At the PBEsol+DMFT level, Ge substituting for Mn (next to 4 Co and 4 Mn) in Mn2CoAl in F-43m (1 in 16) shows a largest long-lived d-shell local moment in the paramagnetic state of 3.243 μB and a largest instantaneous d-shell moment m_inst of 3.478 μB.
According to PBEsol+DMFT, the (010) surface of BiMnSe3 in P21/m (12.7 Å film) has a largest long-lived d-shell local moment in the paramagnetic state of 3.548 μB and a largest instantaneous d-shell moment m_inst of 3.729 μB.
At the PBEsol+DMFT level, VScO3 in R-3 shows a largest long-lived d-shell local moment in the paramagnetic state of 1.934 μB and a largest instantaneous d-shell moment m_inst of 2.145 μB.
According to PBEsol+DMFT, CoIr2Sc3 in Cmmm has a largest long-lived d-shell local moment in the paramagnetic state of 0.334 μB, a largest instantaneous d-shell moment m_inst of 1.452 μB and a mass enhancement m*/m of 1.450.
At the PBEsol+DMFT level, NiCuSrP2 in I-4m2 shows a largest long-lived d-shell local moment in the paramagnetic state of 0.066 μB and a largest instantaneous d-shell moment m_inst of 0.954 μB.
According to PBEsol+DMFT, tungsten substituting for chromium (W_Cr) in CrTiHf2N4 in I-4m2 (on 1 of 4 sublattice sites) has a largest long-lived d-shell local moment in the paramagnetic state of 2.864 μB and a largest instantaneous d-shell moment m_inst of 3.121 μB.
At the PBEsol+DMFT level, a (110) film of FeNi (~10 Å thick ({110} of the parent cubic lattice), outermost Fe replaced by Mo) shows a largest long-lived d-shell local moment in the paramagnetic state of 1.975 μB and a largest instantaneous d-shell moment m_inst of 2.453 μB.
According to PBEsol+DMFT, Mg substituting for Ni (site 1 of 2) in α-NiMoO4 in C2/m (1 in 4) has a largest long-lived d-shell local moment in the paramagnetic state of 1.833 μB and a largest instantaneous d-shell moment m_inst of 1.887 μB.
According to PBEsol+DMFT, carbon substituting for oxygen (C_O) (3-fold site) in BiRh2MgO6 in R3 (on 1 of 24 sublattice sites) has a largest long-lived d-shell local moment in the paramagnetic state of 0.124 μB and a largest instantaneous d-shell moment m_inst of 1.354 μB.
At the PBEsol+DMFT level, the (010) surface of chromium(III) oxide in Immm (3.9 Å thick film) (remark: not the ground state) shows a largest long-lived d-shell local moment in the paramagnetic state of 2.886 μB and a largest instantaneous d-shell moment m_inst of 3.032 μB.
According to PBEsol+DMFT, In2AlPdPt2Zr3 in Amm2 has a largest long-lived d-shell local moment in the paramagnetic state of 0.013 μB, a largest instantaneous d-shell moment m_inst of 0.743 μB and a mass enhancement m*/m of 1.001.
At the PBEsol+DMFT level, palladium substituting for molybdenum (Pd_Mo) in alpha-molybdenum(VI) oxide in Pnma (25% Pd doping) shows a largest long-lived d-shell local moment in the paramagnetic state of 0.118 μB and a largest instantaneous d-shell moment m_inst of 1.278 μB.